Simulation summary

Li5CuO4 [C2/m], neutral Cu vacancy, 40-atom cell; HISS; calculated occupied-unoccupied gap: 1.343 eV; total spin magnetic moment of the cell: 3 μ_B; largest on-site spin moment: 0.669 μ_B
hexagonal Y$_{6}$FeIn$_{2}$ intermetallic [P$\bar{6}$2m]; PBEsol; mean density of states in a window of roughly ±0.4 eV centred on E$_{F}$: 1.260 states/eV per atom; largest on-site spin moment: 0.246 μ_B; spin polarization near the Fermi level: -2.60 %
trigonal Ga$_{2}$Al$_{2}$NP$_{3}$ [P3m1], P$_{\mathrm{Ga}}^{0}$ defect (next to 1 N), calculated in a cell of 32 atoms; PBEsol; calculated occupied-unoccupied gap: 0.000 eV
CsAcTe2 [R-3m], Sb substituting for Te, 12.5% Sb; r2SCAN+D3(BJ)-ATM; total spin magnetic moment of the cell: 1 μ_B; largest on-site spin moment: 0.528 μ_B
WTe2 [P-6m2]; LDA+SOC; calculated band-gap energy: 0.64 eV [experiment: WTe2 (1T', 6-layer polytype): band gap = 0.06 eV (quantum spin Hall monolayer on bilayer graphene/6H-SiC, scanning tunneling spectroscopy)]
TaGeTe$_{4}$, 2D sheet; HSE06; electron work function: 4.50 eV
monoclinic Al$_{6}$PAs$_{4}$Sb [Pm]; HSE06; calculated largest spacing between adjacent energy levels near the Fermi level: 1.484 eV; calculated occupied-unoccupied gap: 1.484 eV
tetragonal gadolinium nickel oxide (GdNi$_{2}$O$_{4}$) [I4$_{1}$/a]; HSE06; largest on-site spin moment: 6.943 μ_B